Simulation summary

[HSE06-D3(BJ)//r²SCAN+rVV10 with a CCSD(T) cluster correction] α-cristobalite SiO2(101) with 4.9 single silanols per nm², reaction O-GaMe2* + MeNH2 → O-GaMe(NHMe)* + CH4 (co-reactant's ligand exchange; following O-H* + GaMe3 → O-GaMe2* + CH4; the grafted Ga is bonded to one O and one OH of the surface), 1.63 nm² cell (remark: not checked against measurements; includes a rearrangement of the surface): pre-reaction adsorption energy (negative = energetically favorable) = -1.23 eV
[HSE06-D3(BJ)//r²SCAN+rVV10] clean Ge(111)-2×2 with adatoms, reaction SiH2I2(g) → SiH2I* + I* (dissociative adsorption; SiH2I goes to the Ge rest atom and I to the Ge adatom) at an adatom and the nearest rest atom (bare Ge and bare Ge), 1.66 nm² cell (remark: not checked against measurements): ΔE_ads before reaction (negative if bound) = -0.82 eV, E(product) − E(separated reactants) = -1.97 eV